First-principles data

Au3Pt9Zr9Y3Sb16 (space group R3, rhombohedral) by hybrid DFT (HSE06) => calculated band gap 1.0 eV
RhOs3SrB4 (space group I-4, tetragonal) by r2SCAN, with independent particles => film's extinction coefficient k at 365 nm 2.54, film's refractive index n at 365 nm 2.44
GaIn2AsS3 (space group P3m1, trigonal) by HSE06+D3 => calculated least direct gap 1.60 eV, calculated band gap with spin-orbit coupling 1.49 eV, density 4.89 g/cm³, energy above competing phases 22 meV/atom
RuTeSe (space group P213, cubic), gap: HSE06, wavelength: 365, period: 100, width: 30, height: 150 by an index that was given by hand (remark: with an index that was given by hand) => wire-grid extinction ratio at 365 nm 65.0 dB, wire-grid transmittance at 365 nm 58 %, film's refractive index n at 365 nm 4.00, film's extinction coefficient k at 365 nm 2.41
YAuPb (space group F-43m) by r2SCAN+rVV10 => shear modulus 40 GPa, Young's modulus 104 GPa
SrFe2O4 (space group Pnma), gap: HSE06, wavelength: 193, thickness: 500 by an independent-particle absorption spectrum (r2SCAN+U, shifted to HSE06's gap) => calculated height of the onset of absorption above the band gap 0.33 eV, refractive index at 193 nm 1.77, birefringence at 193 nm 0.286
SnSrN2 (space group R-3m, rhombohedral) by DFT (r2SCAN) => formation energy -0.4 eV/atom
Pd6IrGe (space group Fm-3m, cubic) by DFT (r2SCAN) => density 12.74 g/cm³, energy above competing phases 132 meV/atom, cohesive energy 4.54 eV/atom, states at Fermi level 0.83 per eV per atom